RbCd(CO₃)F in P6̄c2 by r2SCAN meta-GGA -> maximum polar LO phonon wavenumber 1522 cm⁻¹
hexahydroborite (Ca[B(OH)₄]₂·2H₂O) by r²SCAN and r²SCAN+rVV10 -> maximum polar LO phonon wavenumber 3601 cm⁻¹
Ag₃SbS₄ in I4̄2m by r2SCAN meta-GGA -> maximum polar LO phonon wavenumber 355 cm⁻¹
Li₃Ga(BO₃)₂ in P1̄ by r2SCAN meta-GGA -> maximum polar LO phonon wavenumber 1477 cm⁻¹
copper(II) chromate in C2/c by r²SCAN and HSE06 -> maximum polar LO phonon wavenumber 1013 cm⁻¹
wurtzite-derived Zn₃WN₄ by r2SCAN meta-GGA -> maximum polar LO phonon wavenumber 890 cm⁻¹
Li₂Sn(OH)₆·2H₂O in P2₁/c by r²SCAN and r²SCAN+rVV10 -> maximum polar LO phonon wavenumber 3545 cm⁻¹
Ba₂CaB₂S₆ in C2/m by r2SCAN meta-GGA -> maximum polar LO phonon wavenumber 888 cm⁻¹
rubidium metaborate in R3̄c by r2SCAN meta-GGA -> maximum polar LO phonon wavenumber 1495 cm⁻¹
LaTiF7 in P21/c by r2SCAN meta-GGA -> maximum polar LO phonon wavenumber 699 cm⁻¹
Ti2V4O9 in P-3c1 by r²SCAN+U and HSE06 -> maximum polar LO phonon wavenumber 726 cm⁻¹
Ba₃As₂P in P6̄2m by r²SCAN and r²SCAN+rVV10 -> maximum polar LO phonon wavenumber 210 cm⁻¹
T′-praseodymium cuprate by r²SCAN and HSE06 -> maximum polar LO phonon wavenumber 608 cm⁻¹
CuPt2S4 in P2/m by r2SCAN meta-GGA -> maximum polar LO phonon wavenumber 365 cm⁻¹
CsLuW₂O₈ in P2/c by r2SCAN meta-GGA -> maximum polar LO phonon wavenumber 978 cm⁻¹
InTe in R3m by r²SCAN and r²SCAN+rVV10 -> maximum polar LO phonon wavenumber 206 cm⁻¹